HSE06 hybrid DFT predicts that a neutral O interstitial (O_i) in ZrPd6Zn (space group P4/mmm) (32-atom simulation cell) has a density of states within about 0.4 eV of the Fermi energy of 0.318 states/eV per atom. r²SCAN+SOC predicts that Rh2PtIn (space group I4/mmm) has a density of states within about 0.4 eV of the Fermi energy of 1.005 states/eV per atom. GGA-PBEsol predicts that a neutral Pd monovacancy (VPd) in TaPd2Cu (space group I4/mmm) (32-atom simulation cell) has a density of states within about 0.4 eV of the Fermi energy of 0.544 states/eV per atom. r2SCAN meta-GGA gives a neutral Pd monovacancy (VPd) (next to 2 Ni, 2 Pd and 8 Pt) in Pt4Pd3Ni (space group C2/m) (32-atom simulation cell) a density of states within about 0.4 eV of the Fermi energy of 1.169 states/eV per atom, a spin polarization near E_F of -17.88 %, a total spin magnetic moment of the cell of 10.38 Bohr magnetons and a maximum site-projected spin moment of 1.235 Bohr magnetons. mBEEF predicts that a substitutional Pd impurity at the Ag site (PdAg) (12-fold site) in SrAg5Al7 (space group Imm2) (20% Pd-doped) has a density of states within about 0.4 eV of the Fermi energy of 0.284 states/eV per atom. r²SCAN+SOC gives a substitutional In impurity at the Mg site (InMg) (site 2 of 2) in SrMg2Pt (space group R3m) (12.5% In-doped) a density of states within about 0.4 eV of the Fermi energy of 0.509 states/eV per atom. r2SCAN meta-GGA predicts that TiTaW2Mo4 (space group R-3m) has a density of states within about 0.4 eV of the Fermi energy of 0.626 states/eV per atom. GGA-PBEsol gives neutral antisite Al on the Hf sublattice (AlHf) in HfCu2Al (space group P6_3/mmc) (32-atom simulation cell) a density of states within about 0.4 eV of the Fermi energy of 0.388 states/eV per atom. r2SCAN meta-GGA predicts that Mg2La3Ga9 (space group C2/m) has a density of states within about 0.4 eV of the Fermi energy of 0.345 states/eV per atom. r²SCAN-L predicts that Si substituting for As (next to 3 B and 1 In) in InB5P3As3 (space group Cm) (1 in 9) has a density of states within about 0.4 eV of the Fermi energy of 0.040 states/eV per atom. HSE12s gives neutral antisite Sc on the Hf sublattice (ScHf) (site 2 of 3) in Sc3Hf5N8 (space group R-3m) (32-atom simulation cell) a density of states within about 0.4 eV of the Fermi energy of 0.203 states/eV per atom. MS0 predicts that Co3Ag2Cu3 (space group Cm) has a density of states within about 0.4 eV of the Fermi energy of 0.445 states/eV per atom, a spin polarization near E_F of -35.10 % and a maximum site-projected spin moment of 1.881 Bohr magnetons. DFT-LDA predicts that TaAu2Cu (space group P4/mmm) has a density of states within about 0.4 eV of the Fermi energy of 0.546 states/eV per atom. HSE06 hybrid DFT gives a neutral Hg vacancy in Pd5HgSe (space group P4/mmm) (28-atom cell) a density of states within about 0.4 eV of the Fermi energy of 0.287 states/eV per atom. GGA-PBEsol predicts that ordered Cd0.5Hg0.5S (space group P4/mmm) has a density of states within about 0.4 eV of the Fermi energy of 0.243 states/eV per atom and an enthalpy of mixing ΔH_mix from the Fm-3m end members CdS and HgS of 5.809 meV/atom. GGA-PBEsol predicts that a substitutional Mn impurity at the vanadium site (Mn_V) in YV4Fe8 (space group I4/mmm) (sublattice concentration 1/8) (remark: doubtful) has a density of states within about 0.4 eV of the Fermi energy of 1.184 states/eV per atom, a spin polarization near E_F of -3.87 %, a total spin magnetic moment of the cell of 15.47 Bohr magnetons and a maximum site-projected spin moment of 1.366 Bohr magnetons.